La4As3Se (space group I4/mmm)
functional: r²SCAN+rVV10
ΔH$_f$: -1.99 eV per atom

monoclinic In$_4$Ag$_4$Ba$_3$ (space group C2/m)
functional: r²SCAN
number of 5p electrons per barium atom in filled states: 6.0
DOS-weighted average of E − E$_F$ over occupied Ba 5p states: -14.00 eV
number of 4d electrons per silver atom in filled states: 9.8
DOS-weighted average of E − E$_F$ over occupied Ag 4d states: -4.92 eV
number of 5s electrons per indium atom in filled states: 1.5
DOS-weighted average of E − E$_F$ over occupied In 5s states: -5.33 eV

cubic Ni$_2$LuO$_4$ (space group Fd$\bar{3}$m)
functional: r²SCAN+U
ε″ (interband, 0.5 eV): 14
ε″ (interband, 0.75 eV): 7.5
ε″ (interband, 1 eV): 3.2
ε″ (interband, 1.25 eV): 0.04
ε″ (interband, 1.5 eV): 0.17
ε″ (interband, 2 eV): 6.3

Al2TbGe2 (space group No. 164)
functional: r²SCAN
reflectance (λ = 450 nm): 46 %
reflectance (λ = 550 nm): 44 %
reflectance (λ = 633 nm): 43 %
reflectance (λ = 650 nm): 44 %

triclinic TcHg$_2$F$_6$ (space group P$\bar{1}$)
functional: r²SCAN
largest magnetic moment from the spin density integrated over an atomic sphere: 1.70 μ_B

monoclinic Sc$_6$SbSe$_3$ (space group P2$_1$/m)
functional: r²SCAN
remark: metallic, and in good metals electrons carry most of the heat
B/G: 2.07
P-wave velocity V$_P$: 4.95 km/s
shear sound velocity: 2.69 km/s
average speed of sound: 3.00 km/s
T$_{Debye}$: 317 K
lower limit of lattice thermal conductivity: 0.72 W/(m K)

cubic V$_2$NiS$_4$ (space group Fd$\bar{3}$m)
functional: r²SCAN
μ_0M_s: 0.20 T
spin polarization at the Fermi level: 95 %

rhombohedral CaSbF$_6$ (space group R$\bar{3}$)
functional: r²SCAN
volume per atom: 17.5 Å^3/atom

BaBiAs2 (space group C2/m)
functional: r²SCAN+rVV10
mean imaginary part of the interband dielectric function from 800 to 2500 nm: 9.6

MnSO4 (space group Pnma)
functional: r²SCAN+U
ΔH$_f$: -1.84 eV per atom
expt.: MnSO4 (Cmcm): formation enthalpy -254.5 kcal/mol (298 K)

tetragonal Pd$_6$Ca$_2$As$_2$P$_3$ (space group I4/mmm)
functional: r²SCAN
absorption cross section per unit volume of a small sphere in water from 400 to 700 nm: 21 μm²/μm³
absorption cross section per unit volume of a small sphere in water from 700 to 1350 nm: 9.4 μm²/μm³

rhombohedral Pd$_4$Mg$_2$ScCa (space group R$\bar{3}$m)
functional: r²SCAN
absolute value of the nuclear quadrupole coupling constant of scandium: 3.15 MHz
highest Sc NQR frequency: 0.675 MHz
principal component of the electric field gradient at the magnesium site: 0.34 ×10²¹ V/m²
Mg quadrupolar asymmetry parameter η$_Q$: 0.00
absolute value of the nuclear quadrupole coupling constant of magnesium: 1.61 MHz
highest Mg NQR frequency: 0.484 MHz